Formula  Space group  Case  Theory  Remark  Result
monoclinic HfO2  P21/c  interstitial Ir, charge 0, spin 1/2, about C1 symmetry, nucleus: Hf with 7 O at 2.11 to 2.25 Å and 1 Ir at 2.51 Å, 2.51 Å from the atom with the most spin  HSE  this charge is never the stable one  integrated spin magnetization in the atom's Voronoi volume -0.013 electrons; l = 1 component of the spin population in the atom's PAW sphere -0.001 electrons; N_d↑ − N_d↓ in the atom's PAW sphere -0.009 electrons
zinc-blende silicon carbide  -  complex formed by B on the C site and B on the Si site, 3C polytype, charge -1, spin 1/2, about C3v symmetry, nucleus: Si with 4 C at 1.89 to 1.90 Å, 4.66 Å from the atom with the most spin, mean of 3 alike  r2SCAN on HSE06 geometries  -  integrated spin magnetization in the atom's Voronoi volume 0.020 electrons